HISS gives Ta2Se5 [Cmmm, no. 65] a calculated band gap of 0.0 eV.
HSE predicts that CuMg2Ba [R3m, no. 160] (using the BaMg2Au cell parameters) has a calculated band gap of 0.0 eV.
HSE predicts that Au2RhLu [P4/mmm, no. 123] (using the ScRhAu2 cell parameters) has a calculated band gap of 0.0 eV.
Measurements on Si0.4Ge0.6 (alloy, amorphous) find an optical gap of 1.53 eV (film, hydrogenated (about 10 at.% H), E04 gap (absorption 10^4 cm-1), photothermal deflection spectroscopy). HSE12 predicts that ordered Si0.4Ge0.6 [R3m, no. 160] has a calculated band gap of 1.3 eV.